Computed values

## amorphous InGaZnO4 with a low mass density of 5.53 g cm⁻³, O atom (bonded to 2 In, 1 Ga and 1 Zn; 3.07 Å from the defect) at an O vacancy (charge 0; the missing O was bonded to 2 In and 2 Zn; nearest metals In at 1.6 Å, In at 1.9 Å, Zn at 2.4 Å, Zn at 3.1 Å and Ga at 3.6 Å)
r²SCAN results
remark: not checked against measurements; a learned potential made the glass; with the core hole its sign may differ
O 1s binding energy shift without final-state effects, relative to the O average in the defect-free film: 0.27 eV
initial-state ΔBE(O 1s) vs. the same atom without the defect: -0.13 eV

## amorphous In-Ga-Zn oxide (In:Ga:Zn = 5:1:3), O atom (bonded to 2 In and 1 Ga; to 2 In, 1 Ga and 1 Zn without the defect; 3.02 Å from the defect) at interstitial H (charge +1; as a hydroxyl; nearest metals Zn at 2.6 Å, In at 2.8 Å, Zn at 2.8 Å, In at 2.9 Å and Ga at 3.0 Å)
r²SCAN results
remark: not checked against measurements; a learned potential made the glass; includes a lasting rearrangement of the glass; without the cell's charged background, about 0.2 eV higher per unit of positive charge; with the core hole its sign may differ
O 1s binding energy shift without final-state effects, relative to the O average in the defect-free film: 0.07 eV
initial-state ΔBE(O 1s) vs. the same atom without the defect: -0.73 eV

## amorphous In-Ga-Zn oxide (In:Ga:Zn = 3:1:2), O atom (bonded to 2 In and 1 Zn; to 2 In and 2 Zn without the defect; 3.55 Å from the defect) at an O vacancy (charge +2; the missing O was bonded to 1 In and 2 Zn; nearest metals Zn at 2.2 Å, In at 2.6 Å, Zn at 2.9 Å, Zn at 3.2 Å and In at 3.2 Å)
r²SCAN results
remark: not checked against measurements; a learned potential made the glass; without the cell's charged background, about 0.2 eV higher per unit of positive charge; with the core hole its sign may differ
O 1s binding energy shift without final-state effects, relative to the O average in the defect-free film: -0.23 eV
initial-state ΔBE(O 1s) vs. the same atom without the defect: -0.41 eV

## amorphous In-Zn oxide (In:Zn = 1:3), O atom (bonded to 1 In and 2 Zn; 2.68 Å from the defect) at an O vacancy holding one H (charge -1; as H on metal; the missing O was bonded to 2 In and 2 Zn; nearest metals Zn at 1.8 Å, In at 2.0 Å, In at 2.3 Å, Zn at 2.4 Å and Zn at 3.3 Å)
r²SCAN results
remark: not checked against measurements; a learned potential made the glass; it may ionize in a larger cell; metals trap two of the electrons, and in HSE06 such forms are almost never as stable as charge +1; without the cell's charged background, about 0.2 eV higher per unit of positive charge; with the core hole its sign may differ
O 1s binding energy shift without final-state effects, relative to the O average in the defect-free film: -0.30 eV
initial-state ΔBE(O 1s) vs. the same atom without the defect: -0.16 eV